DFT results

| formula | case | method | remark | bond length Cl-Hf [Å] | height above the adsorbate-free surface's top heavy atom [Å] |
|---|---|---|---|---|---|
| Ge(100)-(2×1), with one OH and one H on each dimer, and every OH on the same side of the row | Cl atom (bonded to Hf; one of 4 alike) of intact adsorbed HfCl4, coverage 0.78 per nm² | r²SCAN+rVV10 | at best metastable, as a reacted form is lower | 2.40 | 2.3 |